Simulation summary

r2SCAN+U shifted to the HSE06 gap run on triclinic VZnFrP6O18 (space group P1) finished: long-wavelength limit of the optical refractive index n∞ = 1.56, clamped-ion dielectric permittivity ε(∞) = 2.44, real part of the complex refractive index at 589 nm = 1.57, long-wavelength refractive-index anisotropy = 0.029, birefringence at 589 nm = 0.031, Abbe number (νd) = 66
r2SCAN+rVV10 shifted to the HSE06 gap run on rhombohedral sodium thallium calcium bromide (Na3Tl3CaBr8) (space group R-3m) finished: long-wavelength limit of the optical refractive index n∞ = 1.89, clamped-ion dielectric permittivity ε(∞) = 3.59, real part of the complex refractive index at 589 nm = 1.95, long-wavelength refractive-index anisotropy = 0.073, birefringence at 589 nm = 0.084, Abbe number (νd) = 22
r2SCAN+rVV10 shifted to the HSE06 gap run on trigonal ordered PtSe1.5S0.5 (space group P-3m1) finished: long-wavelength limit of the optical refractive index n∞ = 4.47, clamped-ion dielectric permittivity ε(∞) = 20.0, real part of the complex refractive index at 589 nm = 4.55, long-wavelength refractive-index anisotropy = 0.410, birefringence at 589 nm = 2.059, direct absorption onset at α = 1 μm⁻¹ = 0.93 eV
r2SCAN+rVV10 shifted to the HSE06 gap run on Sr3ThS7 (space group Imm2) finished: long-wavelength limit of the optical refractive index n∞ = 2.26, clamped-ion dielectric permittivity ε(∞) = 5.09, real part of the complex refractive index at 589 nm = 2.35, long-wavelength refractive-index anisotropy = 0.091, birefringence at 589 nm = 0.101, direct absorption onset at α = 1 μm⁻¹ = 3.42 eV
r2SCAN+U shifted to the HSE06 gap run on rhombohedral potassium chromium titanium oxide (K3Cr3TiO8) (space group R-3m) finished: long-wavelength limit of the optical refractive index n∞ = 1.95, clamped-ion dielectric permittivity ε(∞) = 3.81, real part of the complex refractive index at 589 nm = 2.00, long-wavelength refractive-index anisotropy = 0.163, birefringence at 589 nm = 0.183, Abbe number (νd) = 30
r2SCAN shifted to the HSE06 gap run on orthorhombic ZnLiNaP2O7 (space group C2221) finished: long-wavelength limit of the optical refractive index n∞ = 1.56, clamped-ion dielectric permittivity ε(∞) = 2.42, real part of the complex refractive index at 589 nm = 1.57, long-wavelength refractive-index anisotropy = 0.016, birefringence at 589 nm = 0.016, Abbe number (νd) = 78
r2SCAN+rVV10 shifted to the HSE06 gap run on orthorhombic PdI2O6 (space group Pbca) finished: long-wavelength limit of the optical refractive index n∞ = 2.20, clamped-ion dielectric permittivity ε(∞) = 4.85, real part of the complex refractive index at 589 nm = 2.29, long-wavelength refractive-index anisotropy = 0.113, birefringence at 589 nm = 0.129, Abbe number (νd) = 16
r2SCAN shifted to the HSE06 gap run on GaV4Te4Se4 (space group F-43m) finished: long-wavelength limit of the optical refractive index n∞ = 3.52, clamped-ion dielectric permittivity ε(∞) = 12.4, real part of the complex refractive index at 589 nm = 4.06, direct absorption onset at α = 1 μm⁻¹ = 1.22 eV, theoretical absorption threshold measured from the band-gap energy = 0.53 eV, direct absorption onset at α = 10 μm⁻¹ = 1.69 eV
r2SCAN+rVV10 shifted to the HSE06 gap run on monoclinic HgGeI4 (space group C2/m) finished: long-wavelength limit of the optical refractive index n∞ = 2.69, clamped-ion dielectric permittivity ε(∞) = 7.21, real part of the complex refractive index at 589 nm = 3.09, long-wavelength refractive-index anisotropy = 0.072, birefringence at 589 nm = 0.136, direct absorption onset at α = 1 μm⁻¹ = 2.24 eV
r2SCAN+rVV10 shifted to the HSE06 gap run on hexagonal Mo3WSe4S4 (space group P-6m2) finished: long-wavelength limit of the optical refractive index n∞ = 3.56, clamped-ion dielectric permittivity ε(∞) = 12.6, real part of the complex refractive index at 589 nm = 4.46, long-wavelength refractive-index anisotropy = 0.771, birefringence at 589 nm = 1.547, direct absorption onset at α = 1 μm⁻¹ = 1.81 eV
r2SCAN shifted to the HSE06 gap run on BaMg2P2 (space group I4/mmm) finished: long-wavelength limit of the optical refractive index n∞ = 2.78, clamped-ion dielectric permittivity ε(∞) = 7.73, real part of the complex refractive index at 589 nm = 3.28, long-wavelength refractive-index anisotropy = 0.109, birefringence at 589 nm = 0.149, direct absorption onset at α = 1 μm⁻¹ = 2.12 eV
r2SCAN+rVV10 shifted to the HSE06 gap run on monoclinic cesium gallium antimonide (Cs6GaSb3) (space group P21/m) finished: long-wavelength limit of the optical refractive index n∞ = 2.72, clamped-ion dielectric permittivity ε(∞) = 7.41, real part of the complex refractive index at 589 nm = 3.22, long-wavelength refractive-index anisotropy = 0.422, birefringence at 589 nm = 0.739, direct absorption onset at α = 1 μm⁻¹ = 1.48 eV
r2SCAN+rVV10 shifted to the HSE06 gap run on monoclinic C18H17ClFNOS (space group P21) finished: long-wavelength limit of the optical refractive index n∞ = 1.75, clamped-ion dielectric permittivity ε(∞) = 3.06, real part of the complex refractive index at 589 nm = 1.79, long-wavelength refractive-index anisotropy = 0.096, birefringence at 589 nm = 0.103, Abbe number (νd) = 24
r2SCAN+U shifted to the HSE06 gap run on monoclinic Li2MnSiO7C (space group P21/m) finished: long-wavelength limit of the optical refractive index n∞ = 1.85, clamped-ion dielectric permittivity ε(∞) = 3.42, real part of the complex refractive index at 589 nm = 1.92, long-wavelength refractive-index anisotropy = 0.146, birefringence at 589 nm = 0.184, Abbe number (νd) = 17
r2SCAN+rVV10 shifted to the HSE06 gap run on monoclinic LaTlSiSe4 (space group P21) finished: long-wavelength limit of the optical refractive index n∞ = 2.58, clamped-ion dielectric permittivity ε(∞) = 6.65, real part of the complex refractive index at 589 nm = 2.77, long-wavelength refractive-index anisotropy = 0.055, birefringence at 589 nm = 0.061, Abbe number (νd) = 11
r2SCAN shifted to the HSE06 gap run on alpha-Zn3BO7P finished: long-wavelength limit of the optical refractive index n∞ = 1.70, clamped-ion dielectric permittivity ε(∞) = 2.91, real part of the complex refractive index at 589 nm = 1.72, long-wavelength refractive-index anisotropy = 0.016, birefringence at 589 nm = 0.017, Abbe number (νd) = 65
r2SCAN+rVV10 shifted to the HSE06 gap run on orthorhombic C6H2Cl4InN2S4 (space group Cmcm) finished: long-wavelength limit of the optical refractive index n∞ = 2.61, clamped-ion dielectric permittivity ε(∞) = 6.80, real part of the complex refractive index at 589 nm = 2.07, long-wavelength refractive-index anisotropy = 0.644, birefringence at 589 nm = 1.223, direct absorption onset at α = 1 μm⁻¹ = 0.92 eV
r2SCAN+rVV10 shifted to the HSE06 gap run on orthorhombic GeOF2 (space group Pnna) finished: long-wavelength limit of the optical refractive index n∞ = 1.50, clamped-ion dielectric permittivity ε(∞) = 2.26, real part of the complex refractive index at 589 nm = 1.51, long-wavelength refractive-index anisotropy = 0.020, birefringence at 589 nm = 0.021, Abbe number (νd) = 66
r2SCAN shifted to the HSE06 gap run on cubic Ti-V-Rh-In compound TiVRhIn (space group F-43m) finished: long-wavelength limit of the optical refractive index n∞ = 4.61, clamped-ion dielectric permittivity ε(∞) = 21.2, real part of the complex refractive index at 589 nm = 6.80, direct absorption onset at α = 1 μm⁻¹ = 1.04 eV, theoretical absorption threshold measured from the band-gap energy = 0.41 eV, direct absorption onset at α = 10 μm⁻¹ = 1.93 eV
r2SCAN+U+rVV10 shifted to the HSE06 gap run on triclinic TcCoO4Br (space group P-1) finished: long-wavelength limit of the optical refractive index n∞ = 2.26, clamped-ion dielectric permittivity ε(∞) = 5.12, real part of the complex refractive index at 589 nm = 2.56, long-wavelength refractive-index anisotropy = 0.071, birefringence at 589 nm = 0.215, direct absorption onset at α = 1 μm⁻¹ = 2.19 eV
r2SCAN+rVV10 shifted to the HSE06 gap run on tetragonal ThK2Br2Cl4 (space group I4/mmm) finished: long-wavelength limit of the optical refractive index n∞ = 1.72, clamped-ion dielectric permittivity ε(∞) = 2.97, real part of the complex refractive index at 589 nm = 1.75, long-wavelength refractive-index anisotropy = 0.021, birefringence at 589 nm = 0.025, Abbe number (νd) = 36
r2SCAN shifted to the HSE06 gap + SOC run on trigonal thallium mercury iridium chloride (TlHgIrCl6) (space group P312) finished: long-wavelength limit of the optical refractive index n∞ = 2.04, clamped-ion dielectric permittivity ε(∞) = 4.18, real part of the complex refractive index at 589 nm = 2.14, long-wavelength refractive-index anisotropy = 0.068, birefringence at 589 nm = 0.094, direct absorption onset at α = 1 μm⁻¹ = 2.99 eV
r2SCAN+rVV10 shifted to the HSE06 gap run on tetragonal TiTl2I2Cl4 (space group I4/mmm) finished: long-wavelength limit of the optical refractive index n∞ = 2.33, clamped-ion dielectric permittivity ε(∞) = 5.44, real part of the complex refractive index at 589 nm = 2.64, long-wavelength refractive-index anisotropy = 0.053, birefringence at 589 nm = 0.028, direct absorption onset at α = 1 μm⁻¹ = 2.34 eV
r2SCAN+U shifted to the HSE06 gap run on monoclinic lithium lead iron oxide (Li4PbFeO6) (space group C2) finished: long-wavelength limit of the optical refractive index n∞ = 2.25, clamped-ion dielectric permittivity ε(∞) = 5.08, real part of the complex refractive index at 589 nm = 2.22, long-wavelength refractive-index anisotropy = 0.269, birefringence at 589 nm = 0.704, direct absorption onset at α = 1 μm⁻¹ = 1.84 eV
r2SCAN shifted to the HSE06 gap run on monoclinic thallium tantalum oxide (TlTaO4) (space group P2/c) finished: long-wavelength limit of the optical refractive index n∞ = 2.22, clamped-ion dielectric permittivity ε(∞) = 4.95, real part of the complex refractive index at 589 nm = 2.30, long-wavelength refractive-index anisotropy = 0.110, birefringence at 589 nm = 0.129, Abbe number (νd) = 20
r2SCAN shifted to the HSE06 gap run on BaCuP2O7 (space group P-1) finished: long-wavelength limit of the optical refractive index n∞ = 1.67, clamped-ion dielectric permittivity ε(∞) = 2.80, real part of the complex refractive index at 589 nm = 1.69, long-wavelength refractive-index anisotropy = 0.097, birefringence at 589 nm = 0.113, Abbe number (νd) = 51
r2SCAN shifted to the HSE06 gap run on monoclinic copper uranium oxide (CuUO4) (space group P21/c) finished: long-wavelength limit of the optical refractive index n∞ = 2.22, clamped-ion dielectric permittivity ε(∞) = 4.92, real part of the complex refractive index at 589 nm = 2.31, long-wavelength refractive-index anisotropy = 0.216, birefringence at 589 nm = 0.243, Abbe number (νd) = 17
r2SCAN+rVV10 shifted to the HSE06 gap run on triclinic C16H11NO3 (space group P-1) finished: long-wavelength limit of the optical refractive index n∞ = 2.13, clamped-ion dielectric permittivity ε(∞) = 4.56, real part of the complex refractive index at 589 nm = 1.88, long-wavelength refractive-index anisotropy = 0.906, birefringence at 589 nm = 0.807, direct absorption onset at α = 1 μm⁻¹ = 1.47 eV
r2SCAN+rVV10 shifted to the HSE06 gap run on monoclinic VTa2Se2S4 (space group Cm) finished: long-wavelength limit of the optical refractive index n∞ = 3.61, clamped-ion dielectric permittivity ε(∞) = 13.0, real part of the complex refractive index at 589 nm = 3.20, long-wavelength refractive-index anisotropy = 0.794, birefringence at 589 nm = 0.611, direct absorption onset at α = 1 μm⁻¹ = 1.02 eV
r2SCAN+U shifted to the HSE06 gap run on TlMgUBr6 (space group P-31c) finished: long-wavelength limit of the optical refractive index n∞ = 1.87, clamped-ion dielectric permittivity ε(∞) = 3.50, real part of the complex refractive index at 589 nm = 1.94, long-wavelength refractive-index anisotropy = 0.020, birefringence at 589 nm = 0.024, Abbe number (νd) = 15
r2SCAN shifted to the HSE06 gap run on orthorhombic BaTeO3 (space group Pnma) finished: long-wavelength limit of the optical refractive index n∞ = 1.87, clamped-ion dielectric permittivity ε(∞) = 3.48, real part of the complex refractive index at 589 nm = 1.91, long-wavelength refractive-index anisotropy = 0.119, birefringence at 589 nm = 0.131, Abbe number (νd) = 30
r2SCAN+rVV10 shifted to the HSE06 gap run on orthorhombic strontium gadolinium copper selenide (SrGdCuSe3) (space group Pnma) finished: long-wavelength limit of the optical refractive index n∞ = 2.59, clamped-ion dielectric permittivity ε(∞) = 6.72, real part of the complex refractive index at 589 nm = 2.84, long-wavelength refractive-index anisotropy = 0.079, birefringence at 589 nm = 0.116, direct absorption onset at α = 1 μm⁻¹ = 2.26 eV